reactant complex of the gas-phase protolysis Al(CH3CH(CH3)O)(CH3)2 + CH3CH2OH → Al(CH3CH2O)(CH3)2 + CH3CH(CH3)OH, singlet by ωB97X-D3(BJ) => Al-O distance (bond that the reaction breaks) 1.75 Å, Al-O Mayer bond order (bond that the reaction breaks) 0.94, H-O distance (bond that the reaction breaks) 0.97 Å, H-O Mayer bond order (bond that the reaction breaks) 0.90, Al-O distance (bond that the reaction forms) 1.98 Å, Al-O Mayer bond order (bond that the reaction forms) 0.47
TS1 structure on the aqueous-phase pathway for Al–O scission of AlCl2(H2O)-OAl(OH)2(H2O) (a molecular model of Al2O3) by the HF2⁻ anion, 3 further explicit waters, etchant at 1 mol/L, a path on which the metal first binds the new group; at this point: Al-F forms and H transfer by B3LYP-D4/C-PCM => Al-O distance (bond to the leaving group) 1.908 Å, magnitude of the imaginary frequency 118 cm-1, Al-F distance (forming bond) 2.639 Å, angle between the forming bond and the bond to the leaving group 85 degrees
reactant complex of the gas-phase ligand exchange Cu(P(CH3)3)(acac) + AlCl3 → Cu(P(CH3)3)Cl + Al(acac)Cl2, singlet; acac: acetylacetonate by ωB97X-D3(BJ) => Al-O distance (bond that the reaction forms) 1.78 Å, Al-O Mayer bond order (bond that the reaction forms) 0.75
reactant complex of the gas-phase ligand exchange Ni(acac)2 + Al(CH3)3 → Ni(acac)(CH3) + Al(acac)(CH3)2, triplet; acac: acetylacetonate by ωB97X-D3(BJ) => Al-O distance (bond that the reaction forms) 1.89 Å, Al-O Mayer bond order (bond that the reaction forms) 0.51
TS of the ligand exchange SiH(OCH3)3(g) + AlH3(g) → SiH2(OCH3)2(g) + AlH2(CH3O)(g), singlet path by ωB97X-D3(BJ) => Al-O distance (forming bond) 1.74 Å, Al-O Mayer bond order (forming bond) 0.88